formula; symmetry; case; theory; result
Mo3WS6; Pm; -; GGA-PBEsol; atomic volume 15.9 A^3/atom
RbGdO2 (11-20) surface; R-3m; 3.5 Å thick layer; HSE; theoretical bandgap energy 3.12 eV